amorphous In-Ga-Zn oxide (In:Ga:Zn = 2:1:1), Ga atom (neighbours O at 1.86, 1.87, 1.96 and 2.08 Å; H at 1.70 Å; nearest metal In at 3.08 Å; 1.7 Å from the defect) at an O vacancy holding two H (charge +1; as two H on metals; the missing O was bonded to 1 In, 1 Ga and 1 Zn; nearest metals Zn at 1.7 Å, Ga at 2.0 Å, In at 2.3 Å, Ga at 2.8 Å and Zn at 3.6 Å) by LAK on r2SCAN geometries (remark: a learned potential made the glass; the structure isn't a minimum in HSE06; this form is never the stable one in HSE06) => integrated s spin density within the atom's PAW sphere 0.012 electrons, p-electron spin moment of the atom within its PAW sphere 0.027 electrons, d contribution to the atomic spin moment inside the PAW sphere 0.014 electrons
Sn interstitial in a-Al2O3, charge +4, Fermi level at mid-gap, mean over cells' lowest sites by r2SCAN (remark: not checked against measurements; a learned potential made the glass) => formation energy in the Sn-rich limit (bulk Sn reference) 4.35 eV, solution energy relative to an isolated Sn atom 1.22 eV
rutile SnO2 [P4_2/mnm], Ir-on-Sn substitution (Ir(Sn)) by HSE06 (remark: spin-orbit coupling matters here, and is left out; less sure for a partly filled d or f shell; the host's gap may be too narrow) => (2+/+) charge transition level above the VBM 0.30 eV, (2+/+) charge transition level below the CBM 2.56 eV, (+/0) charge transition level above the VBM 1.76 eV, (+/0) charge transition level below the CBM 1.10 eV
bare (010) surface of NiSi (space group Pnma, b < a and b < c), surface Ni atom (bonded to 5 Si, and to Al of the adsorbate; 0.1 Å below the adsorbate-free surface's top heavy atom) beside intact adsorbed AlEt3, coverage 0.89 per nm² by RPBE ΔSCF on r2SCAN+rVV10 geometries (remark: its lab check passed, but had no case like this; the thin slab distorts; the surface is metastable, as it has a lower form; its calibration, in a metal, may not carry over; at best metastable, as a reacted form is lower) => Ni 2p3/2 binding energy (referenced to the Fermi level, calibrated to one measured line) 853.14 eV
the gas-phase dissociation SiOBr2 → SiOBr + Br by r2SCAN-D4//ωB97X-D3(BJ) (remark: not checked against measurements) => energy required to break the bond at T = 0 K 3.51 eV
amorphous Si3N4 with 4.3 NH2 and 4.3 NH per nm², carrying the product of Ru(tmm)(CO)3 → Ru(tmm)(CO)2* + CO, reaction Ru(tmm)(CO)2* + H2 → Ru(tmm)(CO)2(H2) (which leaves the surface), 1.16 nm² cell by optB88-vdW//r2SCAN+rVV10 (remark: not checked against measurements; a higher saddle may lie on the way; its edge-sharing tetrahedra may be unusually reactive; one patch of a glass that a learned potential made; the slab has a lower form) => ΔE‡ (from the adsorbed state) 0.93 eV, transition-state energy referenced to the reactants at infinite separation 0.81 eV
H-Ge(110) surface with each top Ge atom singly terminated, etch step (*Ge)(*GeH)2GeH + HF(g) → (*Ge)(*GeH)GeHF + *GeH2 (HF breaking the Ge-Ge chain bond), 1.36 nm² cell by RPBE//r2SCAN+rVV10 (remark: not checked against measurements) => adsorption energy E_ads before reaction (negative = exothermic) -0.01 eV, reaction energy ΔEr (product relative to isolated reactants) 1.01 eV
interstitial H near the interface of Si0.5Ge0.5 strained to Si(001), 4.2 Å into the Si0.5Ge0.5 from interface 1, bonded to 2 Si at charge +1, bonded to 1 Si at charge -1 by TASK (remark: one site in one model; the same calculation in HSE06 missed its lab check) => E(+1/-1) − EV, with EV of Si0.5Ge0.5 0.14 eV
Pd lattice-matched in-plane to an Zn(0001) substrate, 1 monolayer by r2SCAN+rVV10 => work function Φ 5.11 eV, d_min between first-ML atoms and substrate Zn 2.61 Å, mean Bader charge per first-layer atom -0.21 e, surface-layer spin moment per atom, magnitude, from Hirshfeld analysis 0.00 Bohr magnetons, d-band center of the topmost atomic layer (EF = 0) -2.62 eV
aqueous conversion of [Cu(NO3)2(H2O)4] (octahedral, doublet, ligand bound by 2 O) to [Cu(NO3)2(H2O)2] (square planar, doublet, ligand bound by 2 O), balanced by liquid water; ligand, in any protonation state: nitrate by ωB97M-V/SMD//B3LYP-D4 with no outer waters (remark: not checked against measurements) => standard ΔG at 25 °C -0.6 kJ/mol
non-crystalline In–Ga–Zn oxide with [In]:[Ga]:[Zn] = 3:1:1, In atom (bonded to 6 O; 3.75 Å from the defect) at an O vacancy holding one H (charge -1; as H on metal; the missing O was bonded to 2 In and 2 Zn; nearest metals Zn at 2.0 Å, In at 2.3 Å, In at 2.4 Å, Ga at 2.5 Å and Zn at 2.6 Å) by r2SCAN (remark: not checked against measurements; a learned potential made the glass; it may ionize in a larger cell; metals trap two of the electrons, and in HSE06 such forms are almost never as stable as charge +1; without the cell's charged background, about 0.2 eV higher per unit of positive charge; with the core hole its sign may differ) => ΔEB(In 1s, initial state) with respect to the pristine-film In average -0.39 eV, initial-state chemical shift of the In 1s XPS binding energy from the same atom's defect-free value -0.02 eV
clean (111) surface of copper, reaction [C4H9S]* + CoCp2 → C5H5* + [C4H9S]Co(C5H5) (CoCp2 = bis(cyclopentadienyl)cobalt) at a full inhibitor layer of butanethiol (bound by BuSH → C4H9S* + ½ H2; 6.1 per nm²), 1.48 nm² cell by optB88-vdW//r2SCAN+rVV10 (remark: not checked against measurements; an inhibitor lifts off the surface, over an unknown barrier; from a constrained structure, not a true saddle) => transition-state energy referenced to the reactants at infinite separation 3.38 eV, ΔE‡ (from the adsorbed state) 3.88 eV